Computed values

Crystal, Functional, Remark, ΔE_elec of reaction [eV], Reaction free energy at 200 °C with each gas at 1 bar [eV], Reaction free energy at 300 °C with each gas at 1 bar [eV], Reaction free energy at 400 °C with each gas at 1 bar [eV]
reaction 16/3 Al3Sc(s) + [Sc(N(CH3)2)3]2(g) → 4 Al4C3(s) + 4/3 ScH2(s) + 6 ScN(s) + 50/3 H2(g), optB88-vdW//rev-vdW-DF2, "this method missed its lab check, putting depositions too far uphill", -15.90, -27.44, -28.99, -30.60